Calculated properties

Compound, Space group, Case, Theory, Remark, Result
Li2KRbO2 (010), "C2/m, #12", -, band alignment in G0W0 (on r2SCAN's bands), -, "IP (G0W0, most stable surface) 3.32 eV; electron affinity χ at the G_0W_0 level -1.77 eV"
Bi2BaTe2O12 (0001), "P-3, #147", -, band alignment in G0W0 (on r2SCAN's bands), -, "IP (G0W0, most stable surface) 10.37 eV; electron affinity χ at the G_0W_0 level 6.97 eV"
Ge4Se7F2 (001), "C2, #5", -, band alignment in G0W0 (on r2SCAN's bands), -, "IP (G0W0, most stable surface) 8.13 eV; electron affinity χ at the G_0W_0 level 5.16 eV"
SrBaSi2N4 (010), "Cmc2_1, #36", -, band alignment in G0W0 (on r2SCAN's bands), -, "IP (G0W0, most stable surface) 2.95 eV; electron affinity χ at the G_0W_0 level -1.60 eV"
HfBaRb2O4 (10-1), "P2/c, #13", -, band alignment in G0W0 (on r2SCAN's bands), -, "IP (G0W0, most stable surface) 4.82 eV; electron affinity χ at the G_0W_0 level -0.32 eV"
La2YAlO6, Cmc21, (110) surface, band alignment in G0W0 (on r2SCAN's bands), -, "IP (G0W0, most stable surface) 5.97 eV; depth of the G0W0 conduction band minimum below the vacuum level at the most stable surface -0.56 eV"
MgMoS4, P-42m, (001) surface, band alignment in G0W0 (on r2SCAN's bands), -, "IP (G0W0, most stable surface) 7.07 eV; electron affinity χ at the G_0W_0 level 5.23 eV"
SrK3TeBr3 (001), "P4/mmm, #123", -, band alignment in G0W0 (on r2SCAN's bands), from the mean of two faces 0.3 eV apart, "IP (G0W0, most stable surface) 4.99 eV; depth of the G0W0 conduction band minimum below the vacuum level at the most stable surface 0.67 eV"
BaGeB2O6 (01-18), "R-3c, #167", -, band alignment in G0W0 (on r2SCAN's bands), -, "IP (G0W0, most stable surface) 8.71 eV; depth of the G0W0 conduction band minimum below the vacuum level at the most stable surface 1.29 eV"
AcLaN2 (010), "Pc, #7", -, band alignment in G0W0 (on r2SCAN's bands), -, "IP (G0W0, most stable surface) 3.00 eV; electron affinity χ at the G_0W_0 level 1.70 eV"
SrHfB2O6 (10-12), "P-31c, #163", -, band alignment in G0W0 (on r2SCAN's bands), -, "IP (G0W0, most stable surface) 9.05 eV; depth of the G0W0 conduction band minimum below the vacuum level at the most stable surface 0.83 eV"
CsBa3CN5F4 (001), "P2_12_12, #18", -, band alignment in G0W0 (on r2SCAN's bands), -, "IP (G0W0, most stable surface) 6.34 eV; electron affinity χ at the G_0W_0 level 0.72 eV"